Computed values

harmonic transition-state theory on rev-vdW-DF2 gives the formation of Rh(1,5-COD)* and cyclo[CCHCHCHCH]* from Rh(cyclo[CCHCHCHCH])(1,5-COD)* on Rh(100) (cod: 1,5-cyclooctadiene) (remark: this method missed its lab check on barriers; an adsorbate's ring lies on the surface, and has nearly left its metal) a 200 °C forward rate constant, log10(k/s⁻¹) of 5.7, a 300 °C forward rate constant, log10(k/s⁻¹) of 7.0 and a 400 °C forward rate constant, log10(k/s⁻¹) of 7.9.

harmonic transition-state theory on RPBE//rev-vdW-DF2 predicts that the reaction CHCHCCHCCH* → CHCHCCHCC* + H* on Ir(100) has a 200 °C forward rate constant, log10(k/s⁻¹) of 4.1, a 300 °C forward rate constant, log10(k/s⁻¹) of 5.7, a 400 °C forward rate constant, log10(k/s⁻¹) of 6.9 and a base-10 logarithm of the per-site reverse rate constant in s⁻¹ at 300 °C and unit coverages of 6.4.

harmonic transition-state theory on rev-vdW-DF2 gives the elementary step N2H4* ⟶ NH2NH* + H* on a Ru(0001) surface precovered with 2,3-dimethylbutadiene at 1.3 nm⁻² (1.59 nm² cell, dmbd: 2,3-dimethylbutadiene) (remark: this method missed its lab check on clean surfaces' barriers) a 200 °C forward rate constant, log10(k/s⁻¹) of 6.6, a 300 °C forward rate constant, log10(k/s⁻¹) of 7.8, a 400 °C forward rate constant, log10(k/s⁻¹) of 8.6 and a base-10 logarithm of the per-site reverse rate constant in s⁻¹ at 300 °C and unit coverages of 0.6.

harmonic transition-state theory on rev-vdW-DF2 predicts that surface decomposition of CH3C(CH2)N* to CH2C(CH2)N* + H* on the Al termination of NiAl(100) (remark: this method missed its lab check on barriers) has a 200 °C forward rate constant, log10(k/s⁻¹) of 4.8, a 300 °C forward rate constant, log10(k/s⁻¹) of 6.1, a 400 °C forward rate constant, log10(k/s⁻¹) of 7.1 and a base-10 logarithm of the per-site reverse rate constant in s⁻¹ at 300 °C and unit coverages of -2.5.

harmonic transition-state theory on RPBE//rev-vdW-DF2 gives the elementary step MoCl5* → MoCl4* + Cl* on Al-covered Mo(321) with 5.4 preadsorbed Al atoms per nm² (slab cell with a surface area of 1.11 nm²) (remark: it may split as it lands; may be too fast, as any rise to the separated fragments isn't counted) a 200 °C forward rate constant, log10(k/s⁻¹) of 12.9, a 300 °C forward rate constant, log10(k/s⁻¹) of 12.8 and a 400 °C forward rate constant, log10(k/s⁻¹) of 12.8.

harmonic transition-state theory on rev-vdW-DF2 predicts that the reaction SiHN(CH3)2* → SiN(CH3)2* + H* on Mo/Si-terminated tetragonal MoSi2(110) (remark: this method missed its lab check on barriers) has a 200 °C forward rate constant, log10(k/s⁻¹) of 13.0, a 300 °C forward rate constant, log10(k/s⁻¹) of 13.1, a 400 °C forward rate constant, log10(k/s⁻¹) of 13.1 and a base-10 logarithm of the per-site reverse rate constant in s⁻¹ at 300 °C and unit coverages of 12.7.

harmonic transition-state theory on rev-vdW-DF2 gives surface decomposition of HCN* to CH* + N* on the Al termination of Ni2Al3(10-11) (remark: this method missed its lab check on barriers) a 200 °C forward rate constant, log10(k/s⁻¹) of -1.0, a 300 °C forward rate constant, log10(k/s⁻¹) of 1.5, a 400 °C forward rate constant, log10(k/s⁻¹) of 3.3, a base-10 logarithm of the per-site reverse rate constant in s⁻¹ at 300 °C and unit coverages of -15.8 and a base-10 logarithm of the reactive sticking coefficient at 300 °C of 0.0.

harmonic transition-state theory on r²SCAN+rVV10//rev-vdW-DF2 predicts that the elementary step CCHCHCC* → CCHCHC* + C* on RuAl(110) with mixed Al/Ru termination (remark: the same calculation in rev-vdW-DF2 missed its lab check on barriers; the slab's lower magnetic state isn't used) has a 200 °C forward rate constant, log10(k/s⁻¹) of 1.7, a 300 °C forward rate constant, log10(k/s⁻¹) of 3.7, a 400 °C forward rate constant, log10(k/s⁻¹) of 5.1 and a base-10 logarithm of the per-site reverse rate constant in s⁻¹ at 300 °C and unit coverages of 0.6.